DFT results

* one extra H2O molecule (intact or dissociated into two OH groups) in a-InGaZnO4 (cooling rate 270 K/ps), at a site beside a void where it rests at charge 0 as two hydroxyls, with O bonded to Ga at 2.04 Å, In at 2.15 Å, In at 2.27 Å, and O bonded to Zn at 2.00 Å, In at 2.22 Å, In at 2.35 Å: HSE06 (relaxed in HSE06) (remark: a learned potential made the glass; not checked against measurements, and a related check on crystals missed; one site in one model) energy as two hydroxyls less that as the whole molecule -0.32 eV
* one extra H2O molecule (intact or dissociated into two OH groups) in amorphous In-Ga-Zn-O (In:Ga:Zn = 10:1:1), at a site beside a void where it rests at charge 0 as two hydroxyls, with O bonded to In at 2.12 Å, In at 2.14 Å, and O bonded to In at 2.12 Å, In at 2.18 Å: HISS (remark: a learned potential made the glass; not checked against measurements, and a related check on crystals missed; one site in one model) energy as two hydroxyls less that as the whole molecule -0.74 eV
* one extra H2O molecule (intact or dissociated into two OH groups) in amorphous In-Ga-Zn-O (In:Ga:Zn = 5:1:6), at a site beside a void where it rests at charge 0 as two hydroxyls, with O bonded to In at 2.18 Å, In at 2.29 Å, In at 2.34 Å, and O bonded to Zn at 1.98 Å, In at 2.18 Å: r²SCAN (remark: a learned potential made the glass; not checked against measurements, and a related check on crystals missed; one site in one model; includes a lasting rearrangement of the glass) energy as two hydroxyls less that as the whole molecule -0.32 eV
* one added water molecule (whole or as two hydroxyls) in amorphous In-Ga oxide (In:Ga = 1:2), at a site beside a void where it rests at charge 0 as two hydroxyls, with O bonded to Ga at 1.85 Å, Ga at 2.02 Å, and O bonded to Ga at 1.84 Å, Ga at 1.87 Å: DD-PBE0 (remark: a learned potential made the glass; not checked against measurements, and a related check on crystals missed; one site in one model) energy as two hydroxyls less that as the whole molecule -1.42 eV
* one added water molecule (whole or as two hydroxyls) in amorphous In-Ga oxide (In:Ga = 3:1), mean over sites beside voids: r²SCAN (remark: a learned potential made the glass; not checked against measurements, and a related check on crystals missed) energy as two hydroxyls less that as the whole molecule -0.64 eV